DFT results

When the Si_N–V_N center in β-trisilicon tetranitride (charge -3, spin 1/2, on the N site with 3 Si at a mean 1.74 Å and the N site with 3 Si at a mean 1.74 Å, about C1 symmetry, nucleus: Si with 2 N at 1.79 to 1.83 Å and 2 Si at 2.18 to 2.34 Å, 2.34 Å from the atom with the most spin) is calculated with r2SCAN on HSE06 geometries, the spin density integrated over the atom's Voronoi cell is 0.184 electrons.